At the PBEsol + dilute-defect thermodynamics level, one added atom of aluminum in nickel monoaluminide (Pm3̄m) (kick-out configuration on an Ni site) (remark: not checked against measurements; a host atom left its site as it relaxed; may not be converged with the cell's size; may depend on the cell's size) shows a low-temperature effective formation energy at exact stoichiometry of 5.67 eV.

According to r²SCAN + dilute-defect thermodynamics, an added Al atom in Al3Ni (Pnma) (having taken the site of one Ni, which it pushed off) (remark: not checked against measurements) has a low-temperature effective formation energy at exact stoichiometry of 2.10 eV.